Computed values

the gas-phase oxidative addition Co(CO)3 + HBr → CoHBr(CO)3 by ωB97X-D3(BJ) (remark: the path may end in a higher isomer of the product) -> q(Co) (Hirshfeld, product) 0.01 e